Simulation summary

formula, space group, case, theory, result
Al4CO4, Cmc21, electrons, PBEsol on HSE06 bands, ħω_max 119 meV
YCuSnSe2S, Cmcm, hole carriers, r2SCAN+SOC, Seebeck coefficient at 300 K and a carrier concentration of 1e+18 cm⁻³ 506 μV K⁻¹; Seebeck coefficient at 300 K and a carrier concentration of 1e+19 cm⁻³ 315 μV K⁻¹; Seebeck coefficient at 300 K and a carrier concentration of 1e+20 cm⁻³ 167 μV K⁻¹; Seebeck coefficient at 300 K and a carrier concentration of 1e+21 cm⁻³ 89 μV K⁻¹